* monoclinic ZnIn₂SnN₄ in Pm: r2SCAN calculated band-gap energy 0.00 eV
* orthorhombic Ag₂Se in Pbcm: mBJ calculated Eg^dir − Eg (mBJ) 0.33 eV